First-principles data

We ran HSE06 on the barium bismuth fluoride BaBiF5 [P2_1/c] and found that its calculated lowest direct bandgap is 6.74 eV. When the gadolinium telluride Gd3Te4 [I4/mmm] is calculated with r²SCAN+rVV10, the net spin moment is 0.00 μ_B/atom. We ran r2SCAN on the (010) face of iron aluminum boride Fe3Al2B2 [Cmmm] and found that its surface energy σ is 1.87 J m⁻². When Mn2CeSi2C [P4/mmm] is calculated with r2SCAN, the density is 6.20 g/cm3, the formation energy with respect to competing phases is 37 meV atom⁻¹, the cohesive energy is 5.03 eV per atom and the density of states at the Fermi level is 0.53 per eV per atom.